crystal, symmetry, case, method, remark, result
orthorhombic rubidium guanidinate, "Pnma, orthorhombic", holes, HSE06+SOC, -, highest power factor over relaxation time (300 K) 7.8 ×10¹⁰ W/(m K² s); highest power factor over relaxation time (600 K) 18 ×10¹⁰ W/(m K² s); highest power factor over relaxation time (900 K) 23 ×10¹⁰ W/(m K² s)
orthorhombic Ba2CdTe3, "Pnma, orthorhombic", -, r²SCAN+rVV10 and r²SCAN, -, hole Frohlich coupling 1.76; hole polaron binding 31 meV; hole polaron mass 0.86 m_e; mean longitudinal polar phonon 17 meV
orthorhombic BaYAuTeSe2, "Cmcm, orthorhombic", -, r²SCAN+SOC, "The undoped crystal's own electrons and holes change the coefficient by 10 μV/K or more up to 10¹⁸ per cm³ at 900 K, and the second set's often at heavier doping and lower temperature too. Those values hang on the gap, and on giving electrons and holes the same relaxation time. r2SCAN usually makes a gap too narrow. HSE06 gives these bands a gap of 1.43 eV", "undoped conductivity over relaxation time (a, 600 K) 0.00033 ×10¹⁸ per Ω m s; undoped conductivity over relaxation time (a, 900 K) 0.020 ×10¹⁸ per Ω m s; undoped conductivity over relaxation time (b, 600 K) 3e-05 ×10¹⁸ per Ω m s; undoped conductivity over relaxation time (b, 900 K) 0.0018 ×10¹⁸ per Ω m s; undoped conductivity over relaxation time (c, 600 K) 0.00014 ×10¹⁸ per Ω m s; undoped conductivity over relaxation time (c, 900 K) 0.0082 ×10¹⁸ per Ω m s"
rhombohedral Cs4CaNi3F12, "R-3m, rhombohedral", -, r²SCAN+U, -, mean phonon frequency (Cs) 71 cm-1; mean phonon frequency (Ca) 237 cm-1; mean phonon frequency (Ni) 232 cm-1; mean phonon frequency (F) 256 cm-1
tetragonal Sc2Rh5SiB2, "P4/mbm, tetragonal", -, r²SCAN+SOC, "The undoped crystal's own electrons and holes change the coefficient by 10 μV/K or more up to 10²¹ per cm³ at 300 K, up to 10²¹ at 600 K and up to 10²¹ at 900 K, and the second set's often at heavier doping and lower temperature too. Those values, of which some even have their sign reversed, hang on the overlap, and on giving electrons and holes the same relaxation time. r2SCAN can close a real gap. HSE06 gives these bands no gap", "undoped conductivity over relaxation time (a, 300 K) 36 ×10¹⁸ per Ω m s; undoped conductivity over relaxation time (a, 600 K) 36 ×10¹⁸ per Ω m s; undoped conductivity over relaxation time (a, 900 K) 39 ×10¹⁸ per Ω m s; undoped conductivity over relaxation time (c, 300 K) 550 ×10¹⁸ per Ω m s; undoped conductivity over relaxation time (c, 600 K) 530 ×10¹⁸ per Ω m s; undoped conductivity over relaxation time (c, 900 K) 510 ×10¹⁸ per Ω m s"
TlAcI, R-3m, at 300 K, r²SCAN+rVV10, -, frequency below which heat is carried in 100 nm grains (50%) 33 cm-1; frequency below which heat is carried in 100 nm grains (90%) 93 cm-1
tetragonal In3Te2Se, "I4/mmm, tetragonal", -, r²SCAN+rVV10, -, nearest neighbours (In–Se) 2.88 Å; nearest neighbours (In–Te) 3.04 Å
tetragonal ordered Cd0.75Zn0.25Te, "I-42m, tetragonal", -, r2SCAN meta-GGA, -, powder d 54.9 pm/V; largest d with pump and harmonic polarised alike 75.1 pm/V; Miller ratio 0.191 pm/V
hexagonal ScAgGe, "P-62m, hexagonal", -, r2SCAN meta-GGA, -, vibrational free energy (50 K) 28 meV/atom; vibrational free energy (100 K) 24 meV/atom; vibrational free energy (200 K) 4 meV/atom; vibrational free energy (298 K) -27 meV/atom; vibrational free energy (600 K) -165 meV/atom; vibrational free energy (1000 K) -408 meV/atom
hexagonal Fe6Si2B, "P-62m, hexagonal", -, DFT (PBEsol), -, "plasma energy (carriers by spin, majority) 3.0 eV; states at Fermi level (carriers by spin, majority) 0.20 per eV per atom; electron phonon coupling lambda (carriers by spin, majority) 0.24; transport electron phonon coupling (carriers by spin, majority) 0.26; plasma energy (carriers by spin, minority) 1.3 eV; states at Fermi level (carriers by spin, minority) 0.46 per eV per atom"
triclinic MgGaAlTe3Se, "P1, triclinic", electrons as charge carriers, HSE06+SOC, -, highest power factor over relaxation time (300 K) 4.5 ×10¹⁰ W/(m K² s); highest power factor over relaxation time (600 K) 16 ×10¹⁰ W/(m K² s); highest power factor over relaxation time (900 K) 30 ×10¹⁰ W/(m K² s)
orthorhombic vanadium(III) oxide bromide, "Pmmn, orthorhombic", temp. 600 K, r²SCAN+U+rVV10, -, median free path (heat carriers) 6.1 nm; median speed (heat carriers) 2.8 km/s; median lifetime (heat carriers) 2.6 ps